DFT results

Crystal & Symmetry & Method & Result \\
\hline
Hf$_{4}$ScZn$_{5}$ & #123 & r2SCAN & interband ε2 (3 eV) 14; interband ε2 (5 eV) 7.4 \\
NiPSe & #198 & r2SCAN & interband ε2 (0.5 eV) 85; interband ε2 (0.75 eV) 17; interband ε2 (1 eV) 19; interband ε2 (1.25 eV) 17; interband ε2 (1.5 eV) 15; interband ε2 (2 eV) 15 \\
AgAu$_{4}$Mg$_{2}$Sn & #166 & r2SCAN & interband ε2 (3 eV) 6.0; interband ε2 (5 eV) 3.2 \\
Ir$_{2}$PdY$_{3}$ & #65 & r2SCAN & interband ε2 (0.5 eV) 73; interband ε2 (0.75 eV) 52; interband ε2 (1 eV) 31; interband ε2 (1.25 eV) 24; interband ε2 (1.5 eV) 19; interband ε2 (2 eV) 10 \\